Computed values

At the PBEsol ΔSCF on HSE06 geometries level, a Si atom (bonded to 4 Si at 2.34 to 2.56 Å; 2.1 Å from the defect's centre; 6.3 Å into the Si from the interface) at a Si vacancy (charge -2; 7.7 Å into the Si from the interface) in a stack of SiO2 on Si(001) under 1.5% biaxial compression (remark: atoms' shifts narrowly missed their lab check; one small model of the interface; the frozen core made Si's shifts 12% too large in test molecules) shows a Si 2p binding energy shift with respect to the average in the interior of defect-free silicon of -0.82 eV, a Si 2p core-level shift in the initial-state approximation, relative to the average for atoms inside the silicon in the absence of the defect of -0.70 eV and a Si 2p final-state shift, referenced to the mean peak position in the interior of the pristine Si of -0.12 eV.
At the r²SCAN ΔSCF on HSE06 geometries level, a Si atom (bonded to 3 C at 1.89 to 1.95 Å and 1 Si at 2.51 Å; 1.5 Å from the defect's centre; 1.1 Å into the 4H-SiC from the interface) at an O vacancy (charge 0; 0.3 Å into the amorphous SiO2 from the interface) in a stack of SiO2 on 4H-SiC(1-100) (remark: atoms' shifts narrowly missed their lab check; one small model of the interface; the frozen core made Si's shifts 12% too large in test molecules) shows a Si 2p CLS vs. the mean BE inside defect-free 4H-SiC of 0.01 eV.